When Al 3-atom cluster supported on TiN(111) with a complete O layer occupying the next layer of N sites (lowest form found, unreacted with the surface) is calculated with GGA-PBEsol (remark: the same calculation in r2SCAN+rVV10 missed its lab check; an idealized termination), the binding energy per atom relative to isolated adatoms (positive = bound) is -0.14 eV, the adatom detachment energy (one atom, final state an isolated adatom) is -0.23 eV, the E/atom above the bulk metal is 0.21 eV and the cluster binding energy per atom with respect to atoms in vacuum (> 0 if bound) is 3.60 eV.

When W4 cluster on freestanding monolayer MoS<sub>2</sub> with one in 16 top S atoms missing (lowest form found, unreacted with the surface) is calculated with HSE06+D3(BJ)//r2SCAN+rVV10 (remark: the same calculation in r2SCAN+rVV10 missed its lab check; each separated part has a vacancy of its own; rests on an intact structure that is metastable against reacting with the surface), the binding energy per atom relative to isolated adatoms (positive = bound) is 0.27 eV and the reaction energy for dissociation into adsorbed fragments of 2 and 2 atoms is 1.29 eV.